First-principles data

We ran hybrid DFT (HSE06) on Mn replacing Ti (Mn_Ti) in orthorhombic BaTi₄O₉ (barium tetratitanate) (Pmmn) (site 4e at 0.25 0.63 0.25) (remark: further charges may be stable) and found that its full width at half maximum of the emission band at 300 K for hole capture at charge -1 is 0.78 eV.
We ran r2SCAN+rVV10 with HSE06 band edges on interstitial Nb (Nbᵢ) in orthorhombic NbOF₃ (niobium oxytrifluoride) (Cmcm) (remark: further charges may be stable) and found that its full width at half maximum of the emission band at 300 K for hole capture at charge +4 is 0.75 eV.